First-principles data

[WC] (101) Zr₄NiAg surface [P4/mcc, tetragonal], 4.1 Å film: density of states within about 0.2 eV of the Fermi level = 1.390 states/eV per atom
[rVV10] CrMn₃Te₈ [R3̄m, rhombohedral], sheet, 2 layers: density of states within about 0.2 eV of the Fermi level = 0.393 states/eV per atom, spin polarisation near the Fermi level = 24.59 %, largest spin moment on one atom = 3.110 μB
[HISS] Y2AgSe [Cmcm]: density of states within about 0.2 eV of the Fermi level = 0.427 states/eV per atom
[r2SCAN] V₄Rh [C2/m, monoclinic]: density of states within about 0.2 eV of the Fermi level = 0.784 states/eV per atom
[HISS] WSnS₄ [Pmmn, orthorhombic], sheet, 4 layers: density of states within about 0.2 eV of the Fermi level = 0.175 states/eV per atom
[HSE03] (110) IrRh₄Al₅ surface [P4/mmm, tetragonal], 8.4 Å film: density of states within about 0.2 eV of the Fermi level = 0.311 states/eV per atom
[LDA] (110) PdAuSn surface [I4mm, tetragonal], 7.5 Å film: density of states within about 0.2 eV of the Fermi level = 0.444 states/eV per atom
[HSE06] NiAgBi2 [P-3m1], (11-20) surface, 12.9 Å film (remark: doubtful): density of states within about 0.2 eV of the Fermi level = 0.336 states/eV per atom